First-principles data

1. tetragonal K₂UO₄ (I4/mmm, tetragonal): r2SCAN meta-GGA E_form -2.9 eV/atom [expt.: formation enthalpy -1921.3 kJ/mol (298 K)]
2. monoclinic Zn₂O(SO₄) (C2/m, monoclinic), (201) slab: r2SCAN+rVV10 specific surface energy 0.6 J m-2
3. trigonal MnCo₄Ge₆ (P-3m1, trigonal): r2SCAN meta-GGA bulk modulus 101 GPa
4. Ca8Nb7VO24(O2)4 (P1): r2SCAN meta-GGA shear modulus G 38 GPa, Young's modulus E 102 GPa
5. rhombohedral LaAlO₃, Niᵢ defect: r2SCAN, against HSE06's band edges position of the defect's donor level below E_CBM 0.80 eV, distance of the deepest charge transition level from the closer band edge 2.55 eV
6. hexagonal BaAg₅ (20-21) (P6/mmm, hexagonal): r2SCAN meta-GGA workfunction 3.1 eV
7. orthorhombic Li₅Sr₃Cd₂ (Cmmm, orthorhombic): r2SCAN+rVV10 (remark: the magnetic order is undecided) magnetization M 0.1 μB/atom
8. monoclinic Tb₆PdSe₅ (C2/m, monoclinic): r2SCAN meta-GGA ρ 8.31 g/cc, ΔE vs. competing phases -21 meV atom⁻¹, density of states at the Fermi energy 0.29 per eV per atom